Within r2SCAN+U, YMnGaO5 (No. 55) (evaluated at temperature T = 300 K) is found to have an a-axis lattice thermal conductivity of a single 100 nm grain of 4.6 W/m·K, an intragrain lattice thermal conductivity along b for a grain size of 100 nm of 6.3 W/m·K and a lattice thermal conductivity κL of an individual 100 nm crystallite along the c axis of 8.2 W/m·K.
Zn2MnS3 (No. 9) (evaluated at temperature T = 300 K) was studied in r2SCAN, where its a-axis lattice thermal conductivity of a single 100 nm grain equals 7.8 W/m·K, its intragrain lattice thermal conductivity along b for a grain size of 100 nm equals 7.0 W/m·K and its lattice thermal conductivity κL of an individual 100 nm crystallite along the c axis equals 7.9 W/m·K.
Within r2SCAN, SrAs2O6 (P-31m) (at 600 K) is found to have an a-axis lattice thermal conductivity of a single 100 nm grain of 6.6 W/m·K, an intragrain lattice thermal conductivity along b for a grain size of 100 nm of 6.6 W/m·K and a lattice thermal conductivity κL of an individual 100 nm crystallite along the c axis of 2.4 W/m·K.
Within r2SCAN, CaFeOSe (No. 62) (evaluated at temperature T = 300 K) is found to have an a-axis lattice thermal conductivity of a single 100 nm grain of 3.3 W/m·K, an intragrain lattice thermal conductivity along b for a grain size of 100 nm of 3.3 W/m·K and a lattice thermal conductivity κL of an individual 100 nm crystallite along the c axis of 2.5 W/m·K.
CdCo2F6 (No. 162) (evaluated at temperature T = 300 K) was studied in r2SCAN+U, where its a-axis lattice thermal conductivity of a single 100 nm grain equals 3.9 W/m·K, its intragrain lattice thermal conductivity along b for a grain size of 100 nm equals 3.9 W/m·K and its lattice thermal conductivity κL of an individual 100 nm crystallite along the c axis equals 3.4 W/m·K.
BaMnB2O5 (No. 14) (evaluated at temperature T = 600 K) was studied in r2SCAN+U, where its a-axis lattice thermal conductivity of a single 100 nm grain equals 1.3 W/m·K, its intragrain lattice thermal conductivity along b for a grain size of 100 nm equals 1.3 W/m·K and its lattice thermal conductivity κL of an individual 100 nm crystallite along the c axis equals 1.2 W/m·K.
Within r2SCAN+U, FeSbO4 (Cmmm) (at 600 K) is found to have an a-axis lattice thermal conductivity of a single 100 nm grain of 8.2 W/m·K, an intragrain lattice thermal conductivity along b for a grain size of 100 nm of 6.0 W/m·K and a lattice thermal conductivity κL of an individual 100 nm crystallite along the c axis of 13 W/m·K.
Within r2SCAN+U, CuNiP2O7 (C2) (at 300 K) is found to have an a-axis lattice thermal conductivity of a single 100 nm grain of 1.3 W/m·K, an intragrain lattice thermal conductivity along b for a grain size of 100 nm of 1.6 W/m·K and a lattice thermal conductivity κL of an individual 100 nm crystallite along the c axis of 1.6 W/m·K.
Within r2SCAN+U, Ac2NiO4 (I4/mmm) (at 300 K) is found to have an a-axis lattice thermal conductivity of a single 100 nm grain of 2.3 W/m·K, an intragrain lattice thermal conductivity along b for a grain size of 100 nm of 2.3 W/m·K and a lattice thermal conductivity κL of an individual 100 nm crystallite along the c axis of 2.2 W/m·K.
BaMn2Sb2 (I4/mmm) (at 300 K) was studied in r2SCAN+rVV10, where its a-axis lattice thermal conductivity of a single 100 nm grain equals 2.3 W/m·K, its intragrain lattice thermal conductivity along b for a grain size of 100 nm equals 2.3 W/m·K and its lattice thermal conductivity κL of an individual 100 nm crystallite along the c axis equals 1.2 W/m·K.
CaHfWO6 (No. 163) (evaluated at temperature T = 300 K) was studied in r2SCAN, where its a-axis lattice thermal conductivity of a single 100 nm grain equals 3.9 W/m·K, its intragrain lattice thermal conductivity along b for a grain size of 100 nm equals 3.9 W/m·K and its lattice thermal conductivity κL of an individual 100 nm crystallite along the c axis equals 1.8 W/m·K.
Within r2SCAN+U, CoHfF6 (No. 148) (evaluated at temperature T = 300 K) is found to have an a-axis lattice thermal conductivity of a single 100 nm grain of 2.7 W/m·K, an intragrain lattice thermal conductivity along b for a grain size of 100 nm of 2.7 W/m·K and a lattice thermal conductivity κL of an individual 100 nm crystallite along the c axis of 3.2 W/m·K.
LaMnSbO (No. 129) (evaluated at temperature T = 600 K) was studied in r2SCAN, where its a-axis lattice thermal conductivity of a single 100 nm grain equals 2.8 W/m·K, its intragrain lattice thermal conductivity along b for a grain size of 100 nm equals 2.8 W/m·K and its lattice thermal conductivity κL of an individual 100 nm crystallite along the c axis equals 1.1 W/m·K.
Ag2InGaTe2Se2 (C2) (at 300 K) was studied in r2SCAN+rVV10, where its a-axis lattice thermal conductivity of a single 100 nm grain equals 0.55 W/m·K, its intragrain lattice thermal conductivity along b for a grain size of 100 nm equals 0.44 W/m·K and its lattice thermal conductivity κL of an individual 100 nm crystallite along the c axis equals 0.51 W/m·K.
La2(CN2)NCl (No. 65) (evaluated at temperature T = 300 K) was studied in r2SCAN, where its a-axis lattice thermal conductivity of a single 100 nm grain equals 1.7 W/m·K, its intragrain lattice thermal conductivity along b for a grain size of 100 nm equals 1.8 W/m·K and its lattice thermal conductivity κL of an individual 100 nm crystallite along the c axis equals 5.0 W/m·K.
Within r2SCAN+rVV10, BiCuSe2 (No. 62) (evaluated at temperature T = 300 K) is found to have an a-axis lattice thermal conductivity of a single 100 nm grain of 0.96 W/m·K, an intragrain lattice thermal conductivity along b for a grain size of 100 nm of 1.5 W/m·K and a lattice thermal conductivity κL of an individual 100 nm crystallite along the c axis of 0.55 W/m·K.